First-principles data

Calculations on RbSeS2 (P1) with r2SCAN+rVV10 shifted to the HSE06 gap yield a 589 nm absorption coefficient due to k-conserving transitions of 6.1 per μm.
Calculations on Ba5Os2O9Br2 (P63/mmc) with r²SCAN yield a modulus of the bromine nuclear quadrupole coupling e²Qq/h of 0.198 MHz and a Br NQR frequency ν_NQR (highest line) of 0.101 MHz.
With r²SCAN, we obtain for Sc3Zr2Fe2 (C2/m) a Weiss temperature of 155 K and a smallest spin wave velocity of 18 km/s.
Calculations on FeSi-type RuGe with r²SCAN yield an rms atomic displacement of ruthenium per Cartesian direction at 298 K of 0.060 Å and an rms atomic displacement of germanium per Cartesian direction at 298 K of 0.068 Å.
Calculations on K3CrNp3S8 (R-3m) with HSE yield a theoretical electronic band gap of 0.44 eV.
Calculations on Heusler Ru2MnGa with r2SCAN with spin–orbit coupling yield a magnetic anisotropy energy density of -0.15 MJ/m³ and a magnetic anisotropy energy (MAE) of -0.050 meV per magnetic atom.
With r2SCAN with spin–orbit coupling, we obtain for MgReF6 (R-3) an orbital moment μ_L of Re for spins parallel to the c axis of -0.201 μB, an orbital moment μ_L of F for spins parallel to the c axis of 0.007 μB, a local orbital moment on Re for spin quantisation along the a axis of -0.203 μB and a local orbital moment on F for spin quantisation along the a axis of 0.007 μB.
With r²SCAN, we obtain for a neutral Ge vacancy in Li4Al3Ge3O12I (P-43n) (Ge-rich) an unrelaxed formation energy E_f of 12.76 eV.
With r2SCAN+rVV10 with HSE06 band edges, we obtain for the SiO2(100) [P41212]/CdSe(110) [F-43m] interface a valence-band edge of the film above that of the substrate of -3.42 eV and a conduction-band edge of the film above that of the substrate of 2.74 eV.
Calculations on Mg2Ga2Te5 (P-3m1) with r2SCAN+rVV10 and r2SCAN yield a h⁺ polaron eff. mass of 1.9 m₀.
With r²SCAN, we obtain for the 193Ir nuclear gamma resonance (NGR) spectrum of Y4Rh2Ir (R-3m) an Ir Mössbauer ΔE_Q of -0.10 mm/s.
Calculations on Mn2PaF11 (C2/c) with r2SCAN+U yield a critical temperature for antiferromagnetic order of 1.1 K.
With r2SCAN+rVV10 and r2SCAN, we obtain for ZnIn2Se2S2 (C2) a h⁺ polaron eff. mass of 0.57 m₀.
Calculations on the InP(100) [F-43m]/ZnSnAs2(100) [I-42d] interface, coincidence cell 2 with HSE (remark: not checked against measurements) yield a valence-band edge of the film above that of the substrate of -0.48 eV and a conduction-band edge of the film above that of the substrate of 0.24 eV.
With r2SCAN+rVV10, we obtain for TlV3O6(SeO3)2 (P63) a root-mean-square displacement of oxygen along the c axis at 298 K of 0.110 Å and a root mean square atomic displacement (O, ⊥ c, 298 K) of 0.102 Å.
With HSE, we obtain for Al on Ti's site in alpha-TiNBr (Pmmn) a (+3/-1) transition level above the valence band of 0.52 eV and a (+3/-1) transition level below the conduction band of 1.08 eV.
Calculations on AgHg2InS4 (I-42m) with GW (G0W0 from HSE06) yield a theoretical electronic band gap of 1.24 eV.
With r2SCAN with spin–orbit coupling, we obtain for VAs (Cmcm) a magnetic anisotropy energy density of 0.025 MJ/m³ and a magnetic anisotropy energy (MAE) of 0.0046 meV per magnetic atom.
Calculations on ThHg3 (P63/mmc) with r²SCAN yield a modulus of the mercury nuclear quadrupole coupling e²Qq/h of 163 MHz and a Hg NQR frequency ν_NQR (highest line) of 92.4 MHz.
With HSE, we obtain for a Cl_{Se} center in InSiSe3 (C2/m) (site 4i at 0.31 0 0.39) (remark: further charges may be stable) a (+1/-1) transition level above the valence band of 1.17 eV and a (+1/-1) transition level below the conduction band of 0.09 eV.
With r²SCAN, we obtain for PdRuF6 (R-3) an rms atomic displacement of palladium per Cartesian direction at 298 K of 0.093 Å, an rms atomic displacement of ruthenium per Cartesian direction at 298 K of 0.086 Å and an rms atomic displacement of fluorine per Cartesian direction at 298 K of 0.122 Å.
With r2SCAN with spin–orbit coupling, we obtain for Mn2NiPt9 (P4/mmm) an orbital moment μ_L of Mn for spins parallel to the c axis of 0.024 μB, an orbital moment μ_L of Ni for spins parallel to the c axis of 0.044 μB, a local orbital moment on Mn for spin quantisation along the a axis of 0.026 μB and a local orbital moment on Ni for spin quantisation along the a axis of 0.046 μB.
Calculations on Ba2Ag4InGa3 (P-4m2) with r²SCAN yield a B/G of 4.84.
With r²SCAN, we obtain for the 193Ir Mössbauer spectrum of Fe3IrPt6 (P21/m) an Ir Mössbauer ΔE_Q of 0.43 mm/s, an Ir-site V_zz of 2.59 ×10²¹ V/m² and a η_Q(Ir) of 0.73.
Calculations on the 193Ir nuclear gamma resonance (NGR) spectrum of Ba2IrAu3Sn4 (P-4m2) with r²SCAN yield an Ir Mössbauer ΔE_Q of 0.56 mm/s, an Ir-site V_zz of 3.65 ×10²¹ V/m² and a η_Q(Ir) of 0.00.
Calculations on electrons in Zn5Te4Se (P3m1) with r2SCAN with spin–orbit coupling (remark: The undoped crystal's own electrons and holes change the coefficient by 10 μV/K or more up to 10¹⁸ per cm³ at 900 K, and the second set's often at heavier doping and lower temperature too. Those values hang on the gap, and on giving electrons and holes the same relaxation time. r2SCAN usually makes a gap too narrow. HSE06 gives these bands a gap of 1.22 eV) yield a peak relaxation-time-normalized power factor at 300 K of 1.5 ×10¹⁰ W/(m K² s), a peak relaxation-time-normalized power factor at 600 K of 3.0 ×10¹⁰ W/(m K² s) and a peak relaxation-time-normalized power factor at 900 K of 4.4 ×10¹⁰ W/(m K² s).
With r²SCAN, we obtain for Cu2ZnSiSe2S2 (Fmm2) an rms atomic displacement of copper per Cartesian direction at 298 K of 0.121 Å, an rms atomic displacement of zinc per Cartesian direction at 298 K of 0.109 Å, an rms atomic displacement of silicon per Cartesian direction at 298 K of 0.084 Å, an rms atomic displacement of selenium per Cartesian direction at 298 K of 0.091 Å and an rms atomic displacement of sulfur per Cartesian direction at 298 K of 0.090 Å.
With r2SCAN with HSE06 band edges, we obtain for Mn on Ba's site in cubic BaF2 (Fm-3m) (in the growth that favours it most) a defect formation energy E^f for a mid-gap Fermi level of 1.28 eV.
With r2SCAN+rVV10 shifted to the HSE06 gap, we obtain for Rb2SeS3 (C2/c) a RI at 589 nm of 2.34.
With r2SCAN with spin–orbit coupling, we obtain for Fe2Ni6Ga (C2/m) a magnetic anisotropy energy density of 0.32 MJ/m³, a magnetic anisotropy energy (MAE) of 0.025 meV per magnetic atom, a magnetocrystalline anisotropy field μ₀H_A of 0.73 T, a magnetic hardness parameter of 0.57 and an upper limit of the energy product of 249 kJ/m³.
Calculations on holes in Y4C7 (P21/c) with r2SCAN with spin–orbit coupling (remark: The undoped crystal's own electrons and holes change the coefficient by 10 μV/K or more up to 10¹⁹ per cm³ at 300 K, up to 10²⁰ at 600 K and up to 10²⁰ at 900 K, and the second set's often at heavier doping and lower temperature too. Those values, of which some even have their sign reversed, hang on the gap, and on giving electrons and holes the same relaxation time. r2SCAN usually makes a gap too narrow. HSE06 gives these bands a gap of 0.33 eV) yield a maximum power factor per unit relaxation time (PF/τ) for Seebeck magnitudes ≥ 100 μV/K at 600 K of 17 ×10¹⁰ W/(m K² s).
With HSE, we obtain for SrZnIO6 (P312) a magnitude of the largest O magnetic moment within atomic spheres of 0.27 μB and a magnitude of the largest Zn magnetic moment within atomic spheres of 0.11 μB.